Computed values

[r2SCAN] Ga3AlP4 (P-43m), Cd on Al's site, an ordered alloy: Bader charge of the Cd atom in charge state 0 = 0.59 e, Bader charge of the Cd atom in charge state -1 = 0.58 e